First-principles data

rev-vdW-DF2 run on bilayer of α-In2Se3 (fourfold side down) in AbBcA CaAbC stacking, sites lettered from the bottom, anions in capitals (remark: not checked against measurements; rough, as the gap is nearly or fully closed; a layer's own planes slip at some shifts, so it may keep its form only by symmetry) finished: E_VBM − E_vac (top side) = -6.480 eV, conduction-band minimum (CBM) measured from the upper-surface vacuum level = -6.517 eV
rev-vdW-DF2 with spin-orbit coupling run on 4L MoSe2 (AbA/BcB/CbC/BaB), sites lettered from the bottom, anions in capitals (remark: not checked against measurements) finished: VB edge position at Γ relative to E_vac on the upper side = -5.279 eV, contribution of layer 1 from the bottom to the valence band maximum = 6 %, contribution of layer 2 from the bottom to the valence band maximum = 32 %, contribution of layer 3 from the bottom to the valence band maximum = 45 %, contribution of layer 4 from the bottom to the valence band maximum = 16 %, conduction band edge Ec at 0.56 of the Γ–K distance from the zone center, relative to the vacuum level on the upper side = -4.357 eV
LDA run on 5-layer stack of BN in Ab Bc Cb Ac Cb stacking, sites lettered from the bottom, anions in capitals (remark: not checked against measurements) finished: E_VBM − E_vac (top side) = -5.985 eV, conduction-band minimum (CBM) measured from the upper-surface vacuum level = -2.008 eV
rev-vdW-DF2 run on 2L PtSe2 with antiparallel AbC-AcB stacking order, under a vertical pressure of 8 GPa, sites lettered from the bottom, anions in capitals (remark: not checked against measurements) finished: E_VBM − E_vac (top side) = -4.947 eV, conduction-band minimum (CBM) measured from the upper-surface vacuum level = -4.678 eV
r2SCAN+rVV10 run on AbC AbC-stacked parallel HfSe2-on-ZrSe2 heterobilayer, sites lettered from the bottom, anions in capitals, strained to a common lattice (remark: not checked against measurements) finished: VB edge position at Γ relative to E_vac on the upper side = -5.899 eV, contribution of layer 1 from the bottom to the valence band maximum = 76 %, contribution of layer 2 from the bottom to the valence band maximum = 24 %, M-point conduction-band minimum (CBM) measured from the upper-surface vacuum level = -5.158 eV, share of the CBM partial charge density in layer 1 from the bottom = 95 %, share of the CBM partial charge density in layer 2 from the bottom = 5 %
rev-vdW-DF2 with spin-orbit coupling run on a 4-layer stack of WSe2 in AbA BcB CbC BcB stacking, sites lettered from the bottom, anions in capitals (remark: not checked against measurements) finished: VB edge position at Γ relative to E_vac on the upper side = -5.056 eV, contribution of layer 1 from the bottom to the valence band maximum = 8 %, contribution of layer 2 from the bottom to the valence band maximum = 39 %, contribution of layer 3 from the bottom to the valence band maximum = 42 %, contribution of layer 4 from the bottom to the valence band maximum = 11 %, conduction band edge Ec at 0.56 of the Γ–K distance from the zone center, relative to the vacuum level on the upper side = -4.085 eV
rev-vdW-DF2 run on bilayer of WSSe (Se-W-S from the bottom) on MoSSe (Se-Mo-S from the bottom) in AbA BcB stacking, sites lettered from the bottom, anions in capitals, strained to a common lattice (remark: not checked against measurements) finished: E_VBM − E_vac (top side) = -5.972 eV, conduction-band minimum (CBM) measured from the upper-surface vacuum level = -5.250 eV
optB86b-vdW run on monolayer of ZrS2 atop a polar Ga2Se3 monolayer isostructural with α-In2Se3, 1×1 on 1×1 cells, the polar layer strained to fit, the polar layer's dipole towards ZrS2, which lies on its fourfold side (remark: not checked against measurements; rough, as the gap is nearly or fully closed) finished: E_VBM − E_vac (top side) = -5.440 eV, conduction-band minimum (CBM) measured from the upper-surface vacuum level = -5.499 eV
r2SCAN+rVV10 run on bilayer of α-In2Se3-type In2S3 (fourfold side down) in AbBcA CaAbC stacking, sites lettered from the bottom, anions in capitals (remark: not checked against measurements; rough, as the gap is nearly or fully closed; a layer's own planes slip at some shifts, so it may keep its form only by symmetry) finished: valence band edge relative to the vacuum level above the top surface (at 0.25 of the distance from Γ to M) = -7.409 eV, contribution of layer 1 from the bottom to the valence band maximum = 0.00 %, contribution of layer 2 from the bottom to the valence band maximum = 100 %, E_CBM(Γ) − E_vac (top side) = -7.308 eV, share of the CBM partial charge density in layer 1 from the bottom = 96 %, share of the CBM partial charge density in layer 2 from the bottom = 4 %
HSE06 on r2SCAN+rVV10 geometries run on an antiparallel bilayer of HfS2 in AbC AcB stacking, at +2% biaxial strain, sites lettered from the bottom, anions in capitals (remark: not checked against measurements) finished: VB edge position at Γ relative to E_vac on the upper side = -7.140 eV, contribution of layer 1 from the bottom to the valence band maximum = 53 %, contribution of layer 2 from the bottom to the valence band maximum = 47 %, M-point conduction-band minimum (CBM) measured from the upper-surface vacuum level = -4.855 eV, share of the CBM partial charge density in layer 1 from the bottom = 48 %, share of the CBM partial charge density in layer 2 from the bottom = 52 %
HSE06 on r2SCAN+rVV10 geometries run on 2L HfSe2 with antiparallel AbC-AcB stacking order, under a vertical pressure of 4 GPa, sites lettered from the bottom, anions in capitals (remark: not checked against measurements) finished: VB edge position at Γ relative to E_vac on the upper side = -6.026 eV, contribution of layer 1 from the bottom to the valence band maximum = 66 %, contribution of layer 2 from the bottom to the valence band maximum = 34 %, M-point conduction-band minimum (CBM) measured from the upper-surface vacuum level = -4.808 eV, share of the CBM partial charge density in layer 1 from the bottom = 28 %, share of the CBM partial charge density in layer 2 from the bottom = 72 %
HSE06 on r2SCAN+rVV10 geometries run on antiparallel bilayer of H-WTe2 on H-MoTe2 in AbA CbC stacking, sites lettered from the bottom, anions in capitals, strained to a common lattice (remark: not checked against measurements) finished: VBM energy at K with the top-side vacuum level set to zero = -4.994 eV, contribution of layer 1 from the bottom to the valence band maximum = 1 %, contribution of layer 2 from the bottom to the valence band maximum = 99 %, energy of the conduction band bottom at K with the top-side vacuum level set to zero = -3.674 eV, share of the CBM partial charge density in layer 1 from the bottom = 100 %, share of the CBM partial charge density in layer 2 from the bottom = 0.00 %
LDA run on PtSe2 (top)/SnS2 (bottom) bilayer with antiparallel alignment and AbC AcB stacking, sites lettered from the bottom, anions in capitals, strained to a common lattice (remark: not checked against measurements) finished: E_VBM − E_vac (top side) = -5.744 eV, conduction-band minimum (CBM) measured from the upper-surface vacuum level = -5.283 eV
r2SCAN+rVV10 run on 4-layer stack of MoSi2N4 in AbBcBbA BcCaCcB AbBcBbA BcCaCcB stacking, sites lettered from the bottom, anions in capitals (remark: not checked against measurements) finished: VB edge position at Γ relative to E_vac on the upper side = -5.301 eV, contribution of layer 1 from the bottom to the valence band maximum = 10 %, contribution of layer 2 from the bottom to the valence band maximum = 11 %, contribution of layer 3 from the bottom to the valence band maximum = 74 %, contribution of layer 4 from the bottom to the valence band maximum = 5 %, energy of the conduction band bottom at K with the top-side vacuum level set to zero = -3.562 eV
optB86b-vdW run on 3-layer stack of GaSe in AbbA CaaC AccA stacking, sites lettered from the bottom, anions in capitals (remark: not checked against measurements) finished: E_VBM − E_vac (top side) = -5.483 eV, conduction-band minimum (CBM) measured from the upper-surface vacuum level = -4.238 eV
HSE06 on r2SCAN+rVV10 geometries run on 3-layer stack of GaS in AbbA BccB CbbC stacking, sites lettered from the bottom, anions in capitals (remark: not checked against measurements) finished: valence band edge relative to the vacuum level above the top surface (at 0.12 of the distance from Γ to M) = -6.357 eV, contribution of layer 1 from the bottom to the valence band maximum = 25 %, contribution of layer 2 from the bottom to the valence band maximum = 52 %, contribution of layer 3 from the bottom to the valence band maximum = 24 %, M-point conduction-band minimum (CBM) measured from the upper-surface vacuum level = -3.712 eV, share of the CBM partial charge density in layer 1 from the bottom = 15 %
HSE06 on r2SCAN+rVV10 geometries run on monolayer GeSe in the SnS structure, at -2% strain along the armchair axis with the other axis held, relaxed from a polar start (remark: not checked against measurements) finished: valence band maximum relative to the vacuum above (at 0.78 of the way from Γ to X) = -4.927 eV, conduction band edge Ec at 0.80 of the Γ–Y distance from the zone center, relative to the vacuum level on the upper side = -3.223 eV
LDA run on SnS2 (top)/ZrS2 (bottom) bilayer with antiparallel alignment and AbC BaC stacking, sites lettered from the bottom, anions in capitals, strained to a common lattice (remark: not checked against measurements) finished: E_VBM − E_vac (top side) = -6.561 eV, conduction-band minimum (CBM) measured from the upper-surface vacuum level = -5.683 eV
rev-vdW-DF2 with spin-orbit coupling run on 4-layer stack of H-MoTe2 in AbA BcB CaC AcA stacking, sites lettered from the bottom, anions in capitals (remark: not checked against measurements) finished: VBM energy at K with the top-side vacuum level set to zero = -4.960 eV, contribution of layer 1 from the bottom to the valence band maximum = 0.00 %, contribution of layer 2 from the bottom to the valence band maximum = 0.00 %, contribution of layer 3 from the bottom to the valence band maximum = 8 %, contribution of layer 4 from the bottom to the valence band maximum = 92 %, conduction band edge Ec at 0.60 of the Γ–K distance from the zone center, relative to the vacuum level on the upper side = -4.179 eV
HSE06 on r2SCAN+rVV10 geometries run on 2L ZrSe2 with antiparallel AbC-AcB stacking order, under a vertical pressure of 4 GPa, sites lettered from the bottom, anions in capitals (remark: not checked against measurements) finished: VB edge position at Γ relative to E_vac on the upper side = -6.119 eV, contribution of layer 1 from the bottom to the valence band maximum = 64 %, contribution of layer 2 from the bottom to the valence band maximum = 36 %, M-point conduction-band minimum (CBM) measured from the upper-surface vacuum level = -4.967 eV, share of the CBM partial charge density in layer 1 from the bottom = 22 %, share of the CBM partial charge density in layer 2 from the bottom = 78 %
HSE06 on r2SCAN+rVV10 geometries run on a bilayer of MoSSe (S-Mo-Se from the bottom) in AbA CaC stacking, sites lettered from the bottom, anions in capitals (remark: not checked against measurements) finished: VB edge position at Γ relative to E_vac on the upper side = -4.828 eV, contribution of layer 1 from the bottom to the valence band maximum = 84 %, contribution of layer 2 from the bottom to the valence band maximum = 16 %, energy of the conduction band bottom at K with the top-side vacuum level set to zero = -3.631 eV, share of the CBM partial charge density in layer 1 from the bottom = 0.00 %, share of the CBM partial charge density in layer 2 from the bottom = 100 %
HSE06 on r2SCAN+rVV10 geometries run on 4-layer stack of InSe in AbbA CaaC AbbA BccB stacking, sites lettered from the bottom, anions in capitals (remark: not checked against measurements) finished: VBM relative to the vacuum level above (at 0.11 of the way from Γ to K) = -5.925 eV, contribution of layer 1 from the bottom to the valence band maximum = 14 %, contribution of layer 2 from the bottom to the valence band maximum = 36 %, contribution of layer 3 from the bottom to the valence band maximum = 35 %, contribution of layer 4 from the bottom to the valence band maximum = 14 %, E_CBM(Γ) − E_vac (top side) = -4.416 eV
HSE06 on r2SCAN+rVV10 geometries run on ZrSe2 (top)/GaSe (bottom) bilayer with antiparallel alignment and AbbA CbA stacking, sites lettered from the bottom, anions in capitals, strained to a common lattice (remark: not checked against measurements) finished: VB edge position at Γ relative to E_vac on the upper side = -6.148 eV, contribution of layer 1 from the bottom to the valence band maximum = 0.00 %, contribution of layer 2 from the bottom to the valence band maximum = 100 %, M-point conduction-band minimum (CBM) measured from the upper-surface vacuum level = -5.041 eV, share of the CBM partial charge density in layer 1 from the bottom = 1 %, share of the CBM partial charge density in layer 2 from the bottom = 99 %
HSE06 on r2SCAN+rVV10 geometries run on vertical heterostructure of WS2, MoS2 and WS2 monolayers stacked AbA CaC AcA from the bottom up, sites lettered from the bottom, anions in capitals, strained to a common lattice (remark: not checked against measurements) finished: VB edge position at Γ relative to E_vac on the upper side = -5.715 eV, contribution of layer 1 from the bottom to the valence band maximum = 34 %, contribution of layer 2 from the bottom to the valence band maximum = 46 %, contribution of layer 3 from the bottom to the valence band maximum = 20 %, energy of the conduction band bottom at K with the top-side vacuum level set to zero = -4.210 eV, share of the CBM partial charge density in layer 1 from the bottom = 0.00 %